Computed values

A sheet of VMoSe2Te2 was studied in PBE (remark: doubtful), where its E_vac − EF equals 5.04 eV.

Within PBE, BaCaTi2O6 (space group P4/mmm) is found to have an average volume per atom of 12.4 Å³ per atom.

Sr2HfFeO6 (space group Fm-3m) (no spin) was studied in HSEsol, where its calculated E_gap equals 0.00 eV.

Within LAK, FeCo4 (space group I4/mmm) (+2% uniaxial strain along [100]) is found to have an electronic DOS in a window of about ±0.2 eV centered on the Fermi energy of 0.620 states/eV per atom, a spin polarisation near the Fermi level of -62.58 % and a max. atomic spin moment ms of 2.848 Bohr magnetons.

Within PBEsol, Al2PAs (space group P3m1) is found to have a bulk modulus K of 79 GPa.

MgGeNAs (space group P3m1) was studied in PBEsol, where its formation energy per atom equals -0.36 eV/atom.

HfZr2TiO8 (space group Cm) (-3.6% uniaxial strain along [100]) was studied in r²SCAN, where its strain energy Es equals 6.364 meV/atom and its axial stress under uniaxial loading (tensile positive) equals -3.995 GPa.

Sr3FeN3 (space group P63/m) was studied in PET-OMat-S (machine-learned potential) (remark: not the ground state), where its average volume per atom equals 19.7 Å³ per atom.

Sc7InN8 (space group C2/m) (+0.75% uniaxial strain along [010]) was studied in PBE, where its harmonic average of the effective mass of holes over crystal directions equals 0.376 m₀, its strain energy Es equals 0.563 meV/atom and its axial stress under uniaxial loading (tensile positive) equals 2.181 GPa.

cubic calcium metasilicate perovskite (space group Pm-3m) was studied in PBEsol, where its polycrystalline shear modulus in the Voigt-Reuss-Hill approximation equals 160.9 GPa, its Young's modulus E in the Hill approximation equals 391.7 GPa, its elastic constant C11 equals 379.3 GPa, its elastic constant C12 equals 156.5 GPa and its elastic constant C44 equals 205.8 GPa.

strontium zinc tungstate (Sr2ZnWO6) (space group P21/c) (-1% biaxial strain in the (001) plane) was studied in LDA, where its strain energy Es equals 1.757 meV/atom and its average in-plane stress (tensile positive) equals -2.057 GPa.

Within r²SCAN, WVSe2Te2 (space group P-6m2) is found to have a max. atomic spin moment ms of 1.222 Bohr magnetons.

Within MACE-MPA-0+D3(BJ) (machine-learned potential), ZrSnS3Se (space group P3m1) (-3.6% biaxial strain in the (0001) plane) is found to have an average volume per atom of 21.7 Å³ per atom.

LiBa2ReO6 (space group Fm-3m) (on the lattice of LiSr2ReO6) was studied in r²SCAN, where its bulk modulus K equals 153 GPa.

Within LDA, Mg2Zn3O5 (space group Imm2) (+0.5% biaxial strain in the (001) plane) is found to have a harmonic average of the effective mass of holes over crystal directions of 1.223 m₀.

Within HSE06, alpha-Bi2SeO5 (space group Aem2) (-4.5% biaxial strain in the (100) plane) is found to have a calculated direct band gap of 4.007 eV.